DFT results

PBEsol predicts that a neutral interstitial boron atom in LuThAl6 (P-6m2) (24-atom cell, from the pure elements) has a defect formation enthalpy ΔH_f of 1.2 eV.

MACE-MPA-0 (machine-learned potential) gives a neutral silicon vacancy (site 2 of 3) in Si3Ge3N8 (Pm) (28-atom cell, from the pure elements) a defect formation enthalpy ΔH_f of 11.3 eV.

PBEsol predicts that a neutral interstitial boron atom in ZrTiN2 (R-3m) (32-atom cell, from the pure elements) has a defect formation enthalpy ΔH_f of 4.3 eV.

LDA predicts that a neutral Ge vacancy in Si7Ge (P-43m) (32-atom cell, Ge-rich) (remark: doubtful: it includes the strain energy of another functional's geometry) has a defect formation enthalpy ΔH_f of 3.9 eV.

PBE gives a neutral Zn vacancy (site 5 of 5) in 15R-ZnS (R3m) (40-atom cell, S-rich) (remark: doubtful: it includes the strain energy of another functional's geometry) a defect formation enthalpy ΔH_f of 2.2 eV.

PBEsol predicts that a neutral zinc antisite on the cadmium site in CdZnS2 (P-4m2) (32-atom cell, from the pure elements) (remark: doubtful: it includes the strain energy of another functional's geometry) has a defect formation enthalpy ΔH_f of -0.3 eV.

PET-OMat-S (machine-learned potential) predicts that a neutral titanium antisite on the hafnium site in a sheet of Hf3TiSe8 (36-atom cell, from the pure elements) has a defect formation enthalpy ΔH_f of 0.8 eV.

PET-MAD-S 1.6 (machine-learned potential) gives a neutral silicon antisite on the platinum site (site 3 of 3) in IrPt3Si4 (Pm) (32-atom cell, from the pure elements) a defect formation enthalpy ΔH_f of 2.9 eV.

SevenNet-0 (machine-learned potential) predicts that a neutral aluminum antisite on the arsenic site in B3 aluminium arsenide (32-atom cell, Al-rich) has a defect formation enthalpy ΔH_f of 1.3 eV.

WC gives a neutral oxygen vacancy (next to 1 Si) in Sn2GeSiO8 (Cmmm) (24-atom cell, from the pure elements) (remark: doubtful: it includes the strain energy of another functional's geometry) a defect formation enthalpy ΔH_f of 3.3 eV.

MACE-MPA-0 (machine-learned potential) predicts that a neutral native scandium interstitial in SrSc2ZrO6 (Pmc2_1) (40-atom cell, from the pure elements) has a defect formation enthalpy ΔH_f of 3.7 eV.

AM05 gives a neutral copper vacancy in Cu2GaAlO4 (P-3m1) (32-atom cell, from the pure elements) (remark: doubtful: it includes the strain energy of another functional's geometry) a defect formation enthalpy ΔH_f of 1.2 eV.

PBE gives a neutral native oxygen interstitial in rutile ruthenia (24-atom cell, Ru-rich) a defect formation enthalpy ΔH_f of 4.6 eV.

PBE predicts that a neutral oxygen vacancy (site 3 of 3) in Ba2YTi3O8 (P4/mmm) (28-atom cell, from the pure elements) has a defect formation enthalpy ΔH_f of 5.3 eV.

PBE predicts that a neutral C vacancy in Si2GeC (P-4m2) (32-atom cell, from the pure elements) (remark: doubtful) has a defect formation enthalpy ΔH_f of 0.5 eV.

PBE+D3(BJ) predicts that a neutral sulfur vacancy (next to 3 Ti) in TiMoS2Se2 (P3m1) (24-atom cell, from the pure elements) has a defect formation enthalpy ΔH_f of 2.3 eV.

PBEsol gives a neutral interstitial fluorine atom in Al2S3 (dialuminum trisulfide) (R-3c) (30-atom cell, Al-rich) a defect formation enthalpy ΔH_f of -0.4 eV.

r²SCAN+D3(BJ) gives a neutral magnesium antisite on the hafnium site in CaMgHf2P4 (P4/mmm) (64-atom cell, from the pure elements) a defect formation enthalpy ΔH_f of 2.4 eV.

PBE+D3 gives a neutral Al-on-Ga antisite in monoclinic GaAlO3 (C2/m) (30-atom cell, from the pure elements) (remark: doubtful: it includes the strain energy of another functional's geometry) a defect formation enthalpy ΔH_f of -3.1 eV.

PBE+D3 gives a neutral Li interstitial in γ-MgH2 (Pbcn) (24-atom cell, H-rich) (remark: doubtful: it includes the strain energy of another functional's geometry) a defect formation enthalpy ΔH_f of 1.1 eV.

PBE gives a neutral Sc vacancy in Li2ScAg2 (C2/m) (30-atom cell, from the pure elements) (remark: doubtful: it includes the strain energy of another functional's geometry) a defect formation enthalpy ΔH_f of 0.8 eV.

PBEsol gives a neutral phosphorus vacancy in NbP (niobium monophosphide) (I4_1md) (36-atom cell, Nb-rich) (remark: doubtful: it includes the strain energy of another functional's geometry) a defect formation enthalpy ΔH_f of 2.2 eV.

PBE predicts that a neutral palladium vacancy in hexagonal palladium monotelluride (32-atom cell, Pd-rich) (remark: doubtful: it includes the strain energy of another functional's geometry) has a defect formation enthalpy ΔH_f of 0.1 eV.

PBEsol gives a neutral tantalum vacancy (14-fold site) in Ta3V (P2/m) (under -0.8% of biaxial strain in the (001) plane ({211} on the underlying cubic axes), 32-atom cell, Ta-rich) a defect formation enthalpy ΔH_f of 2.6 eV.